Crystal  Space group  Case  Functional  Remark  Result
K2MgGeTe4  I-42m  -  PET-OMAD-S (machine-learned potential)  -  elastic tensor component C44 8.96 GPa; Poisson's ratio ν_H in the Hill approximation 0.262; aggregate compressional wave velocity V_P 2.740 km/s; transverse elastic wave velocity in the polycrystal 1.557 km/s; Θ_D (elastic) 162.4 K
rhombohedral CaMgS2O8  R-3  -  GW (G0W0 from HSE06)  -  calculated min. direct gap 9.788 eV
LuO3  Cmcm  -  DFT (PBEsol)  -  calculated band gap 0.0 eV
CdI2-type ZrTe2  -  -  r2SCAN+D3(BJ)  -  lowest zone-centre optic mode frequency (negative when imaginary) 104.2 cm-1
orthorhombic GeSi4C5  Imm2  -  DFT-LDA  -  calculated band gap 1.3 eV
double perovskite Ba2HoSbO6  -  ε_biax = -3% in the (001) plane  r2SCAN meta-GGA  not the ground state; doubtful: the run may have ended in a false, metastable or unconverged electronic or spin state  strain energy E_s 126.7 meV per atom
cubic NiP2  -  -  r2SCAN meta-GGA  -  bulk elastic modulus 156 GPa
monoclinic Ag2CdGeSeSTe2  Cm  -  r2SCAN meta-GGA  -  theoretical density 5.631 g/cm^3; average distance from each atom to its closest neighbor 2.478 Å; unit-cell parameter a 8.429 Å; unit-cell parameter b 8.771 Å; unit-cell parameter c 7.410 Å; angle between the a and c axes of the conventional cell 124.3 degrees
orthorhombic Al3As2Sb  Cmc2_1  -  DFT (PBEsol)  -  bulk elastic modulus 65 GPa
monoclinic HgN6  C2  fixed ZnN6 cell  HISS+SOC  -  calculated band gap 4.0 eV
monoclinic CsK2Ag2H5  C2/m  -  HSE06 hybrid DFT  doubtful  calculated band gap 1.4 eV
cubic CsRb2As  Fm-3m  -  PBEsol+D3  -  cell volume per atom 37 Å3/atom
cubic HfNbZn2  Fm-3m  -  PET-OMAD-S (machine-learned potential)  -  lowest zone-centre optic mode frequency (negative when imaginary) 159.8 cm-1
monoclinic Sr3WO6  C2/m  -  DFT (PBEsol)  -  enthalpy of formation -2.8 eV atom⁻¹
TiAgAl2  Fm-3m  -  HISS  -  density of electronic states g(E) within roughly 0.2 eV on either side of the Fermi level 0.603 states/eV per atom; average v_F 4.056 10⁵ m/s
tetragonal In3GaN4  I-42m  +3% biaxial (001) strain at constant perpendicular cell length  HSE06 hybrid DFT  -  calculated min. direct gap 0.648 eV